DFT results

According to MACE-MPA-0 (machine-learned potential), niobium gallium carbide (Nb6Ga2C) (space group P4/mmm, #123) has a bulk modulus of 196 GPa. According to DD-RSH-CAM, Br2Cs2ORb2 (space group I4/mmm, #139) has a computed band gap of 4.1 eV.